Simulation summary

amorphous InGaZnO4, O atom (neighbours Ga at 1.81 Å (which has 4 O), Zn at 1.93 Å (5 O), Zn at 2.01 Å (3 O); 2.6 Å from the defect) at interstitial H (charge -1; as H on metal; nearest metals Zn at 1.6 Å, Zn at 1.8 Å, Ga at 2.6 Å, Zn at 2.7 Å and In at 3.2 Å) by DFT-r2SCAN (remark: such values missed their lab check; a learned potential made the glass; usually not the lowest form at this charge) → oxygen-17 quadrupolar coupling C_Q 4.73 MHz, quadrupole asymmetry parameter η 0.74